First-principles data

1. SiH3 adsorbed on H-terminated Si(111), with one H on each top Si atom, not dissociated, surface concentration 0.87E14 cm-2: rev-vdW-DF2//r²SCAN+rVV10 (remark: not checked against measurements; at best metastable, as a reacted form is lower in r2SCAN+rVV10) adsorbate binding energy E_b (more negative = stronger binding) -0.23 eV